Computed values

intermetallic Y₃Ir₂AgIn₃ (space group #189); PET-OMat-S (machine-learned potential); bulk modulus: 90 GPa
indium gallium aluminum nitride (InGa₂Al₅N₈) (space group #25), neutral gallium-on-aluminum antisite defect (GaAl) (site 4 of 4), simulation box of 32 atoms; r²SCAN+rVV10; calculated widest gap near the Fermi level: 2.509 eV; calculated gap between filled and empty levels: 2.509 eV